Simulation summary

compound & space group & system & method & result & experiment \\
\hline
orthorhombic aluminium tungstate & - & - & revTPSS & modulus of elasticity in shear (isotropic) 40.9 GPa; Young's modulus of a randomly oriented polycrystal 98.9 GPa; isotropic Poisson's ratio 0.210; stiffness matrix element C11 89.0 GPa; stiffness matrix element C12 19.3 GPa; stiffness matrix element C13 18.2 GPa & - \\
inverse spinel cobalt ferrite & Imma, orthorhombic & - & r2SCAN+U & length of lattice vector a 5.953 Å; b lattice parameter 5.903 Å; lattice parameter c 8.431 Å & - \\
layered caesium antimony iodide & - & structure from r2SCAN with the rVV10 vdW correction & an optimally tuned hybrid with spin-orbit coupling & calculated bandgap energy 2.25 eV & band gap 2.05 eV (layered perovskite) \\
HfAu3 & Pmmn & - & MACE-MPA-0 (a learned potential that was trained on PBE), at its own relaxed structure and not DFT's & V/N 18.3 Å³ per atom & - \\